DFT results

As₂S₅ (Fdd2), Se_S defect (next to 2 As), substituted fraction x = 1/30 by DFT (PBEsol) → unit-cell parameter a 10.55 angstrom, b lattice parameter 22.52 angstrom, c-axis lattice parameter 6.458 angstrom, average distance from the dopant site to its 2 nearest neighbors 2.406 angstrom, atomic volume change ΔΩ/Ω0 0.716 %
Cs₂RbGaF₆ (Fm-3m), neutral V_Rb defect, supercell size: 40 atoms by r2SCAN meta-GGA → M_tot per cell 1 μB, highest spin magnetic moment among all atomic sites 0.071 μB
Ti4Ru3Cu (Pmmm), Sc substituting for Ti (next to 4 Cu and 4 Ru), 1 in 16 by DFT (PBEsol) → ΔE_sub 0.2 eV
BeZnTe2 (Pmc21), (010) surface, 7.1 Å film by HSE03 → electron affinity 2.9 eV
Ge₅S₂SeTe₂(010) (Cm), 4.0-Å-thick slab by HSE06 hybrid DFT → electron affinity 3.9 eV
RbTlIn2Cl4 (P2/m) by DFT (PBEsol) → average distance from Cl to its 6 nearest neighbors 3.179 angstrom
FeCo₃Pd₃(010) (Imm2), 3.5-Å-thick slab by PBEsol+DMFT → largest lasting magnetic moment of any d shell in the paramagnetic regime 2.852 μB, instantaneous d-shell moment (maximum over sites) 2.977 μB
ZrPtAl (P-62m) by rMGGAC (remark: doubtful: the cells may differ in a second way, such as a distortion that only some of them made, so their differences needn't come from the stated change) → electronic DOS in a window of about ±0.4 eV centered on the Fermi energy 0.578 states/eV per atom